First-principles data

DFT-PBEsol run on C in Fd-3m, interstitial H, neutral, 1 unpaired electron (remark: from a small supercell, whose images affect the defect strongly) finished: nearest-neighbor H–C distance (2 C atoms) = 1.13 Å, H–C bond-stretching stiffness for each of the 2 C atoms closest to H = 6.6 eV/Å², d(H–C) for the 3rd–8th nearest C atoms = 1.99 Å, H–C stretching force constant for the 3rd to 8th nearest C atoms = 3.9 eV/Å²